Calculated properties

formula  space group  system  method  remark  E$_{f}$ [eV]
GaAlPSb  R3m, rhombohedral  neutral gallium-on-aluminum antisite defect (Ga$_{\mathrm{Al}}$), pure-element reservoirs, 28-atom supercell  r2SCAN  doubtful: it includes the strain energy of another functional's geometry  0.39
CoNi3Si8  Pmmm  neutral Co-on-Si antisite (next to 2 Co, 2 Ni and 6 Si), 24-atom cell, from the pure elements  MACE-MPA-0 (machine-learned potential)  -  0.02
magnesium cadmium mercury selenide (MgCdHgSe$_{3}$)  P3m1, trigonal  neutral magnesium monovacancy (V$_{\mathrm{Mg}}$), pure-element reservoirs, 24-atom supercell  PBEsol  -  4.51
zirconium hafnium oxide (ZrHfO$_{4}$)  I$\bar{4}$m2, tetragonal  neutral zirconium monovacancy (V$_{\mathrm{Zr}}$), pure-element reservoirs, 30-atom supercell  MACE-MPA-0 (machine-learned potential)  -  15.58
titanium disulfide (TiS$_{2}$)  P$\bar{3}$m1, trigonal  neutral titanium interstitial (Ti$_{\mathrm{i}}$), 27-site supercell, μ_Ti at the Ti-rich limit  r2SCAN+rVV10  doubtful: it includes the strain energy of another functional's geometry  -2.75
AgCu$_{3}$As$_{4}$S$_{4}$  Pm, monoclinic  neutral sulfur monovacancy (V$_{\mathrm{S}}$) (site 2 of 4), pure-element reservoirs, 24-atom supercell  PBEsol  -  2.14
tungsten sulfoselenide (WSeS)  P$\bar{3}$m1, trigonal  neutral tungsten monovacancy (V$_{\mathrm{W}}$) (next to 6 S), pure-element reservoirs, 36-atom supercell  MS2  doubtful: it includes the strain energy of another functional's geometry  5.90
Y2Ti2GeSi  P4mm  neutral Si vacancy, 24-atom cell, from the pure elements  SevenNet-l3i5 (machine-learned potential)  -  3.03
Hg3Zn2CdS3Se3  P31m  neutral Hg-on-Se antisite, 36-atom cell, from the pure elements  MACE-MPA-0+D3(BJ) (machine-learned potential)  -  2.44
aluminum gallium nitride (Al$_{3}$GaN$_{4}$)  Pm$\bar{3}$m, cubic  neutral nitrogen monovacancy (V$_{\mathrm{N}}$) (next to 6 Al), pure-element reservoirs, 32-atom supercell  PET-OMat-S (machine-learned potential)  -  4.53
TiSnS$_{2}$Se$_{2}$  P3m1, trigonal  neutral interstitial copper atom (Cu$_{\mathrm{i}}$), pure-element reservoirs, 24-atom supercell  LDA  doubtful: it includes the strain energy of another functional's geometry  -0.44
intermetallic LiMg$_{2}$Ga  Fm$\bar{3}$m, cubic  neutral interstitial nitrogen atom (N$_{\mathrm{i}}$), pure-element reservoirs, 32-atom supercell  r2SCAN+rVV10  doubtful: it includes the strain energy of another functional's geometry  -0.95
omega-titanium  -  neutral titanium interstitial (Ti$_{\mathrm{i}}$), pure-element reservoirs, 36-atom supercell  PET-OMat-S (machine-learned potential)  -  4.00
GeSi$_{3}$  P2$_{1}$/m, monoclinic  neutral germanium monovacancy (V$_{\mathrm{Ge}}$) (next to 3 Ge and 1 Si), 32-site supercell, μ_Ge at the Ge-rich limit  MACE-MPA-0 (machine-learned potential)  -  2.18
Mg$_{3}$ZnS$_{2}$Te$_{2}$  Cmm2, orthorhombic  neutral tellurium monovacancy (V$_{\mathrm{Te}}$), pure-element reservoirs, 32-atom supercell  PET-OMat-S (machine-learned potential)  -  2.97
In2GaAlAs4  P-42m  neutral Al-on-In antisite, 32-atom cell, from the pure elements  PET-OMat-S (machine-learned potential)  -  -0.48